Calculated properties

Compound; System; Functional; Total spin-up minus spin-down population of the Al atoms [electrons]; Total spin-up minus spin-down population of the Mg atoms [electrons]; Total spin-up minus spin-down population of the N atoms [electrons]
AlN; Mg_{Al}-Mg_{Al} complex, charge 0, spin 1, about Cs symmetry; PBEsol on HSE06 geometries; 0.03; 0.05; 1.92